Calculated properties

## single layer of SnS-type SiGeSeTe with Si and Te in the upper sublayer and Ge and Se in the lower sublayer, relaxed from a polar start
r2SCAN+rVV10 results
remark: not checked against measurements; another form is lower than the polar one
length of the shortest Ge–Se bond at the 5-coordinated Ge site: 2.61 angstrom
maximum Ge–Se bond length for Ge with coordination number 5: 3.33 angstrom
Ge-Te distance for Ge with 5 neighbors: 2.73 angstrom
Si-Se distance for Si with 5 neighbors: 2.40 angstrom
length of the shortest Si–Te bond at the 5-coordinated Si site: 2.71 angstrom
maximum Si–Te bond length for Si with coordination number 5: 3.23 angstrom

## amorphous In-Ga-Zn-O (In:Ga:Zn = 2:1:3), 90 O atoms, defect-free, quenched sample 4
LAK on r2SCAN geometries results
remark: such values missed their lab check; a learned potential made the glass
average magnitude of the ¹⁷O quadrupole coupling constant C_Q over all O atoms: 2.97 MHz
mean oxygen-17 quadrupolar coupling magnitude C_Q for the 28 atoms with 3 metal nearest neighbours: 4.15 MHz
mean oxygen-17 quadrupolar coupling magnitude C_Q for the 59 atoms with 4 metal nearest neighbours: 2.47 MHz
mean oxygen-17 quadrupolar coupling magnitude C_Q for the 3 atoms with 5 metal nearest neighbours: 1.92 MHz

## extra Mg atom in amorphous SiOₓ with x = 1.75, charge 0, mean over cells
PBEsol on r2SCAN geometries results
remark: not checked against measurements; the glass is a bond-switching model; an electronic state is unsure
energy barrier to migrate 10 Å from the most stable site: 2.28 eV

## Nb₃Al (triniobium aluminide) (Pm3̄n), randomly distributed Nb_Al substitutional defects, 6.2 per 100 lattice sites, or 25% of the Al sites
DFT-PBEsol results
typical Al–Al NN distance: 4.45 angstrom
typical nearest-neighbor distance from Al to Nb: 2.87 angstrom
typical Nb–Nb NN distance: 2.59 angstrom